DFT results

r2SCAN+U run on SrNiSi2O6 in C2/c, #15, calculated at 600 K finished: lattice thermal conductivity (a) = 3.2 W/(m K), lattice thermal conductivity (b) = 2.6 W/(m K), lattice thermal conductivity (c) = 4.3 W/(m K)
r2SCAN meta-GGA run on BaIn2(P2O7)2 in C2/c, at 300 K finished: lattice thermal conductivity (a) = 1.5 W/(m K), lattice thermal conductivity (b) = 0.84 W/(m K), lattice thermal conductivity (c) = 1.4 W/(m K)
r2SCAN+rVV10 run on Na3BaSr2Sb3 in Amm2, at 600 K finished: lattice thermal conductivity (a) = 1.3 W/(m K), lattice thermal conductivity (b) = 1.0 W/(m K), lattice thermal conductivity (c) = 1.0 W/(m K)
r2SCAN meta-GGA run on fluorite-type PtAl2 in Fm-3m, #225, calculated at 600 K (remark: metallic, and in good metals electrons carry most of the heat; by r2SCAN, their part is 110 W/(m K) at 300 K; the lattice part leaves out scattering by electrons, so may be too high) finished: lattice thermal conductivity = 9.6 W/(m K), isotopically pure lattice thermal conductivity = 9.6 W/(m K), lattice thermal conductivity in 100 nm grains = 6.9 W/(m K), lattice thermal diffusivity = 4.1 mm²/s, isochoric heat capacity = 2.36 MJ/(m³ K), heat capacity weighted anharmonic linewidth percent of frequency = 1.6
r2SCAN meta-GGA run on stannite Cu2ZnGeSe4 in I-42m, #121, calculated at 300 K finished: lattice thermal conductivity (a) = 7.4 W/(m K), lattice thermal conductivity (b) = 7.4 W/(m K), lattice thermal conductivity (c) = 6.4 W/(m K); vs measured: Cu2ZnGeSe4 (phase not stated): thermal conductivity 3.21 W/(m K) (300 K)
r2SCAN meta-GGA run on Ga2S3 in Imm2, #44, calculated at 300 K finished: lattice thermal conductivity (a) = 22 W/(m K), lattice thermal conductivity (b) = 10 W/(m K), lattice thermal conductivity (c) = 9.2 W/(m K)
r2SCAN meta-GGA run on Bi2PdO4 in P4/ncc, #130, calculated at 300 K finished: lattice thermal conductivity = 5.1 W/(m K), isotopically pure lattice thermal conductivity = 5.1 W/(m K), lattice thermal conductivity in 100 nm grains = 3.2 W/(m K), lattice thermal diffusivity = 2.4 mm²/s, isochoric heat capacity = 2.16 MJ/(m³ K), heat capacity weighted anharmonic linewidth percent of frequency = 2.2
r2SCAN meta-GGA run on LaZr2F11 in Ibam, at 300 K finished: lattice thermal conductivity (a) = 1.3 W/(m K), lattice thermal conductivity (b) = 1.1 W/(m K), lattice thermal conductivity (c) = 0.70 W/(m K)